DFT results

Calculations on *Zn(C2H5)2F → *Zn(C2H5)2 + *F over W(110) with optB88-vdW//rev-vdW-DF2 (remark: the same calculation in rev-vdW-DF2 missed its lab check; an adsorbate has partly split; further bonds break past the saddle) yield an activation barrier from the adsorbed reactant of 0.03 eV.
Calculations on Ga_{Al}-La_{Al} in α-Al2O3 (charge +2, spin 1, about C1 symmetry, nucleus: O with 4 Al at 1.85 to 2.00 Å, 2.51 Å from the atom with the most spin) with r2SCAN on HSE06 geometries yield a quadrupole coupling eQVzz/h of ¹⁷O of 1.50 MHz and a net spin on the atom (in its Voronoi cell) of 0.068 electrons.